Simulation summary

Mg₂Rh₃In(100) slab [Cmmm, No. 65], film thickness 11.0 Å; r2SCAN+D3(BJ); density of states within about 0.2 eV of the Fermi level 0.453 states/eV per atom